Crystal  Symmetry  Case  Theory  Result
Al3Ga3P2As2Sb2  Pc  2 + 2 superlattice  PBEsol  mean distance from Al to its 4 nearest neighbours 2.498 Å; mean distance from Ga to its 4 nearest neighbours 2.489 Å
ordered Ga$_{0.5}$Al$_{0.25}$In$_{0.25}$As$_{0.5}$Sb$_{0.5}$  Pm, monoclinic  (3,3) superlattice  PBEsol  mean distance from Al to its 4 nearest neighbours 2.548 Å; mean distance from In to its 4 nearest neighbours 2.688 Å
ordered In$_{0.5}$Al$_{0.5}$N  Cm, monoclinic  -  PBEsol  mean distance from Al to its 4 nearest neighbours 1.933 Å
ordered Al$_{0.5}$Ga$_{0.5}$B$_{2}$N$_{3}$  Pm, monoclinic  (2,2) superlattice  r2SCAN  mean distance from Al to its 4 nearest neighbours 1.798 Å; mean distance from Ga to its 4 nearest neighbours 1.849 Å